Simulation summary

crystal & symmetry & case & functional & result \\
\hline
pentaniobium trisilicide & Fmmm, no. 69 & Mn atom occupying a Si lattice site (site 2 of 3), site fraction 1/12 & r²SCAN & density of states within about 0.4 eV of the Fermi level 0.399 states/eV per atom; spin polarisation near the Fermi level -8.18 %; net spin moment of the cell 3.877 μB; largest spin moment on one atom 3.253 μB \\
cubic antiperovskite Ca3GeO & Pm-3m & Ta substituting for Ca, 1 in 24 & r2SCAN+D3(BJ)-ATM & net spin moment of the cell 3.071 μB; largest spin moment on one atom 1.379 μB \\
BaSrPtSi & - & (11$\bar{2}$0) thin film, thickness: approx. 11 Å, indexing: ordered cell, substitution: La for outermost Ba & HSE06 & work function 3.00 eV \\
Ag$_{4}$ZnCdAl$_{2}$Te$_{8}$ & C2, no. 5 & - & MACE-MPA-0 (machine-learned potential) & shear modulus (Hill average) 12.30 GPa; Young's modulus (Hill average) 33.27 GPa; highest zone-centre vibration of the computed cell 279.5 cm⁻¹; energy of mixing from Ag2ZnAlTe4 and Ag2CdAlTe4 in the I-4 structure 2.408 meV/atom; Poisson's ratio (Hill average) 0.352; longitudinal speed of sound in a polycrystal 3.174 km/s \\